Computed values

## silanol-terminated SiO2 (α-cristobalite, (101) face) with 4.9 single ≡Si–OH sites per nm², Al atom (in C2H5Al; bonded to 2 C, and to 2 O of the surface) of the adsorbed product of the step O-AlMe2* + H → O-AlMe(CH2)* + H2 (earlier: AlMe3 monomer binds at O-H and loses Me as CH4), coverage 0.61 per nm²
r2SCAN ΔSCF on r2SCAN+rVV10 geometries results
remark: its lab check passed, but had no case like this; its calibration, in a metal, may not carry over; the product may have lower forms
Al 2p3/2 binding energy (referenced to the vacuum level of the adsorbate-free surface, calibrated to one measured line): 79.25 eV